DFT results

formula, symmetry, case, method, result
Al3 Ir2 Ti1, "Pmc21, no. 26", Ir-193 Moessbauer spectrometry, r²SCAN, mean isomer shift δ with respect to metallic iridium 0.86 mm/s
ordered Pd2Sn0.5Ge0.5, "Pnma, no. 62", -, r²SCAN, DOS at EF 0.20 per eV per atom